Simulation summary

When Ag3 Mg2 Sr1 (P6/mmm, no. 191) is calculated with WC, the electronic density of states near the Fermi level (within about 0.2 eV) is 0.402 states/eV per atom.
When Hf1 S4 Sn1 (C2/m, no. 12) is calculated with rVV10 (remark: doubtful), the electronic density of states near the Fermi level (within about 0.2 eV) is 0.111 states/eV per atom.
We ran LDA on Hf1 Se3 Te3 Zr2 (P3m1, no. 156) (P = 4.5 GPa) and found that its electronic density of states near the Fermi level (within about 0.2 eV) is 0.283 states/eV per atom.
We ran LDA on Ge1 Si1 (P63/mmc, no. 194) and found that its electronic density of states near the Fermi level (within about 0.2 eV) is 0.339 states/eV per atom, its mean magnitude of the group velocity on the Fermi surface is 11.74 10⁵ m/s and its energy difference ΔE with respect to the zincblende phase is 277.9 meV per atom.
When La2MgCd (P4/mmm) is calculated with r2SCAN+D4, the electronic density of states near the Fermi level (within about 0.2 eV) is 1.063 states/eV per atom and the mean magnitude of the group velocity on the Fermi surface is 2.901 10⁵ m/s.
We ran MS-B86bl on La1 Ru1 Sc1 (P4/nmm, no. 129) and found that its electronic density of states near the Fermi level (within about 0.2 eV) is 0.767 states/eV per atom.
We ran HSEsol on Sn2Si3C4Ge (R3m) (at 3 GPa) and found that its electronic density of states near the Fermi level (within about 0.2 eV) is 0.086 states/eV per atom.
We ran HSE on HfZr2Rh (P4/mmm) and found that its electronic density of states near the Fermi level (within about 0.2 eV) is 0.797 states/eV per atom, its mean magnitude of the group velocity on the Fermi surface is 3.745 10⁵ m/s, its isotropic shear modulus μ (Hill approximation) is 45.34 GPa, its modulus of elasticity (Hill average) is 121.7 GPa, its C11 is 194.4 GPa and its C12 is 109.2 GPa.
When Cu2 Pb1 Te3 (Imm2, no. 44) (constrained to the Cu2SnTe3 lattice) is calculated with optPBE-vdW, the electronic density of states near the Fermi level (within about 0.2 eV) is 0.613 states/eV per atom.
When Ni1 Si4 Ti1 (R-3m, no. 166) is calculated with WC, the electronic density of states near the Fermi level (within about 0.2 eV) is 0.357 states/eV per atom.
We ran GGA-PBEsol on C1 In1 Ti2 (P63/mmc, no. 194) ((10-10) in-plane biaxial strain of +3.6%, no out-of-plane cell relaxation) and found that its electronic density of states near the Fermi level (within about 0.2 eV) is 0.330 states/eV per atom and its average of the two in-plane principal stresses (tension taken as positive) is 10.12 GPa.
We ran HSE on Hf2Ge (I4/mcm) (-1% uniaxial strain along [110]) and found that its electronic density of states near the Fermi level (within about 0.2 eV) is 0.351 states/eV per atom, its E_strain is 1.407 meV per atom and its stress along the uniaxial loading direction (positive for tension) is -2.126 GPa.
When Ir2 Nb1 V1 (P4/mmm, no. 123) is calculated with SCAN, the electronic density of states near the Fermi level (within about 0.2 eV) is 0.796 states/eV per atom and the mean magnitude of the group velocity on the Fermi surface is 4.275 10⁵ m/s.
We ran WC on NiSn2 (Fm-3m) and found that its electronic density of states near the Fermi level (within about 0.2 eV) is 0.410 states/eV per atom and its mean magnitude of the group velocity on the Fermi surface is 8.364 10⁵ m/s.
We ran HSEsol on Cu1 Ni1 Sb1 (P4/nmm, no. 129) (constrained to the RhNiSb lattice) and found that its electronic density of states near the Fermi level (within about 0.2 eV) is 0.387 states/eV per atom.
We ran GGA-PBEsol on NiAs-type scandium monotelluride (P63/mmc, no. 194) ((11-20)-plane biaxial strain: -2%) and found that its electronic density of states near the Fermi level (within about 0.2 eV) is 0.776 states/eV per atom, its E_strain is 7.538 meV per atom and its average of the two in-plane principal stresses (tension taken as positive) is -2.439 GPa.
When B1 Pd1 Ti1 (P-3m1, no. 164) is calculated with HSE, the electronic density of states near the Fermi level (within about 0.2 eV) is 0.290 states/eV per atom.
We ran r²SCAN on Ag2 Pb1 Te4 Zn1 (I-4, no. 82) and found that its electronic density of states near the Fermi level (within about 0.2 eV) is 0.134 states/eV per atom.
When MnOsAl (P4/nmm) (+2% uniaxial strain along [100]) is calculated with GGA-PBEsol, the electronic density of states near the Fermi level (within about 0.2 eV) is 0.878 states/eV per atom, the E_strain is 3.718 meV per atom and the stress along the uniaxial loading direction (positive for tension) is 4.941 GPa.
We ran HSE on Ag4 Au1 (I4/m, no. 87) and found that its electronic density of states near the Fermi level (within about 0.2 eV) is 0.213 states/eV per atom.
When Ag1 Al1 Zr2 (P4/mmm, no. 123) (uniaxial [110] strain of +1.5%, laterally clamped) is calculated with r2SCAN+SOC (remark: doubtful: the average over energy may be far from the value at the Fermi level itself, and can even change the other way), the electronic density of states near the Fermi level (within about 0.2 eV) is 0.812 states/eV per atom.
We ran r²SCAN on As1 Ga5 P1 Sb3 (R3m, no. 160) (constrained to the Al5PAsSb3 lattice) and found that its electronic density of states near the Fermi level (within about 0.2 eV) is 0.026 states/eV per atom.
When Al2RuCu (Fm-3m) (on the lattice of Ti2RuCu) is calculated with BEEF-vdW, the electronic density of states near the Fermi level (within about 0.2 eV) is 0.460 states/eV per atom, the mean magnitude of the group velocity on the Fermi surface is 6.303 10⁵ m/s, the orientationally averaged unscreened plasma frequency is 5.959 eV and the mean ρ0 × λ over crystal directions is 9.626 10⁻¹⁶ Ω m².
We ran r2SCAN+SOC on Al1 Ga2 Ir3 (P4/mmm, no. 123) and found that its electronic density of states near the Fermi level (within about 0.2 eV) is 0.325 states/eV per atom.